DFT results

With HSEsol, we obtain for a neutral missing S atom (VS) in WMoS2Te2 (space group P-6m2, #187) (24 atoms per supercell) (remark: doubtful: the step to a band edge, which was taken from another method's bands, may not hold here) a calculated HOMO-LUMO gap of 0.000 eV.
Calculations on Ge15P (space group R-3m) (close pair) with PBEsol yield an electronic density of states near the Fermi level (within about 0.4 eV) of 0.119 states/eV per atom.
Experiment gives Ni3Fe (Pm-3m) an ordered moment of 2.97 μB (Cu3Au type (L1_2), for Fe, 298 K, neutron diffraction and magnetization). With r2SCAN, we obtain for L12 Ni3Fe an electronic density of states near the Fermi level (within about 0.4 eV) of 0.608 states/eV per atom, a spin polarisation near the Fermi level of -57.77 % and a maximum atom-resolved spin moment of 3.192 μB.
With LDA, we obtain for ZnCdNi4O8 (space group F-43m, #216) a magnetization M of 0.26 Bohr magnetons per atom.
With PBE+D3, we obtain for MgZn5O6 (space group Cm) (remark: doubtful: it includes the strain energy of another functional's geometry) a formation energy per atom of -1.65 eV per atom.
Calculations on GaInS3 (space group R-3, #148) with revPBE+D3(BJ) yield a formation energy per atom of -0.71 eV per atom.
Calculations on SnGe (space group F-43m) with PBE yield a cell volume per atom of 30.0 Å³ per atom.
Calculations on Cs4HfZrBr12 (space group R-3m, #166) with PBEsol (remark: doubtful) yield an orientationally averaged effective hole mass (harmonic average) of 1.225 m_e.